Calculated properties

compound & system & method & remark & result \\
\hline
Si3Ge (P-4m2) with Al on 3.12% of the Ge sites (3.8×10²⁰ cm⁻³) & ordered alloy, periodic array of neutral dopants, at the undoped r2SCAN lattice, no spin-orbit coupling & r²SCAN & not checked against measurements & ratio of doped to pristine band group velocity at the Fermi level, with supercell folding corrected for 0.97; Fermi-surface spectral weight of the unfolded band 92 %; relative Al weight in the band's Fermi-surface states 2.3 %; contribution of the replaced host atom to the band at the Fermi surface before doping 1.1 % \\
pair of neutral Cl and Cr atoms in vacuum & pair energy minus the sum of the isolated-atom energies, lowest state found & scalar-relativistic CCSD(T) & not checked against measurements & pair potential V(r) at r = 1.1 Å 44.29 eV; pair potential V(r) at r = 1.2 Å 28.63 eV; pair potential V(r) at r = 1.3 Å 17.93 eV; pair potential V(r) at r = 1.4 Å 10.70 eV; pair potential V(r) at r = 1.5 Å 5.522 eV; pair potential V(r) at r = 1.6 Å 1.951 eV \\
amorphous InGaO_x (In/Ga = 3/1) & O atom (bonded to 4 In; 3.04 Å from the defect) at an O vacancy holding two H (charge +2; as one H on metal and a hydroxyl; the missing O was bonded to 3 In; nearest metals In at 1.8 Å, In at 2.2 Å, In at 2.3 Å, In at 3.7 Å and In at 3.7 Å) & r²SCAN & such values missed their lab check; a learned potential made the glass & ¹⁷O quadrupolar coupling constant C_Q 0.21 MHz; asymmetry parameter η of the electric field gradient tensor 0.75 \\
antipolar Pbca-ZrO$_2$ with 6.25% of the host cations replaced by gadolinium and 1.56% of the oxygen sites left vacant to compensate & film constrained in plane to the (001) net of the polar phase, biaxially strained by +1%, own lowest-energy orientation, alloy modeled by one Zr$_{30}$Gd$_2$O$_{63}$ SQS & GGA-PBEsol & not checked against measurements & min(a$_{pc}$, b$_{pc}$, c$_{pc}$) 5.010 Å; middle pseudocubic lattice parameter 5.128 Å; largest pseudocubic lattice parameter 5.315 Å \\